Computed values

Task: estimate the PBEsol ΔSCF on r2SCAN geometries result for an O atom (bonded to 2 Hf at 1.97 to 2.01 Å and 1 Ti at 2.04 Å; 2.0 Å into the amorphous HfO2 from the electrode's outer plane) in a stack of junction of amorphous HfO2 and amorphous SiO2 between TiN(001) slabs with its oxygen content raised by 1.7 atoms per square nanometer (remark: atoms' shifts narrowly missed their lab check; one small model of the interface; the shift's zero is unsure by a few tenths of an eV).
Answer: O 1s binding energy shift relative to the average in amorphous HfO2 at 3 to 5.5 Å from the metal -0.47 eV, initial-state term of ΔEB(O 1s) relative to the mean EB at 3–5.5 Å from the metal in the a-HfO2 -0.22 eV and O 1s binding-energy shift due to final-state effects (reference: average line in amorphous HfO2, 3 to 5.5 Å from the metal) -0.25 eV